When TaAg3S2Te2 (C2) (at the lattice parameters of Ag3BiS2Te2) is calculated with hybrid DFT (HSE06), the calculated direct band gap is 1.577 eV.